bare Ge(100) p(2×2) surface with tilted dimers, N atom (bonded to 2 N) of intact adsorbed benzotriazole, 0.78 nm⁻² coverage
functional: r2SCAN ΔSCF on r2SCAN+rVV10 geometries
remark: not checked against measurements
initial-state part of the N 1s shift (relative to N bonded to 2 N in gaseous benzotriazole): 1.88 eV

bare Al(111), N atom (bonded to 2 C and Hf, and to Al of the surface) of intact adsorbed HfCp(NMe2)3, coverage 0.91 per nm²
functional: r2SCAN ΔSCF on r2SCAN+rVV10 geometries
remark: not checked against measurements
initial-state part of the N 1s shift (relative to N bonded to 2 C and Hf in gaseous HfCp(NMe2)3, a mean over 3 such atoms, after adding the adsorbate-free surface's work function): 2.46 eV